r2SCAN predicts that an O atom (bonded to 2 Ga and 1 Zn; 2.46 Å from the defect) at interstitial H (charge -1; as H on metal; nearest metals Zn at 1.6 Å, Ga at 1.7 Å, Zn at 3.0 Å, Ga at 3.2 Å and In at 3.3 Å) in InGaZnO4 quenched into the amorphous state at 3 K ps⁻¹ (remark: not checked against measurements; a learned potential made the glass; usually not the lowest form at this charge; without the cell's charged background, about 0.2 eV higher per unit of positive charge; with the core hole its sign may differ) has an O 1s binding energy shift in the initial-state approximation, relative to the O mean in the pristine film of -0.20 eV and a change in the atom's initial-state O 1s binding energy on introducing the defect of -0.24 eV.